compound & space group & system & method & remark & electron effective mass [m_e] \\
\hline
La2O6ScY & R3 & - & PW91 & - & 1.73 \\
Mg6SeTe5 & P31m & - & PBE & - & 0.18 \\
AlBr4Cl2Sc & P-1 & - & PBE & doubtful & 1.10 \\
GeO8Si2Sn & C2 & - & PBE+D3 & - & 0.61 \\
Ca3AsPO8 & R3m & - & PBEsol+D3(BJ) & - & 0.49 \\
GaLiS2 & P-3m1 & - & PBE+D3(BJ) & - & 0.41 \\
WMoSe4 & Pmma & sheet, 2 layers & r2SCAN+rVV10 & doubtful & 0.68 \\
orthorhombic GeS & - & two-dimensional (2D) nanosheet, 3 layers & PBE & doubtful & 0.49 \\
GeInO7SiY & P1 & - & PBE & - & 0.40 \\
ordered AlSb0.75As0.25 & P-43m & - & PBE & - & 0.17 \\
MoS2Te2W & Cm & - & r2SCAN+D3(BJ) & doubtful & 0.55 \\
BaSrTe4O12 & Amm2 & - & r2SCAN & - & 1.13 \\
AlGaInO6Sc & R3 & - & PBEsol & - & 0.33 \\
AlGaIn2O6 & R3 & - & LDA & - & 0.23 \\
GeO7Sc2Si & Cm & - & PBE & - & 2.38 \\
Al6AsP4Sb & Cm & - & PBEsol & doubtful & 0.31 \\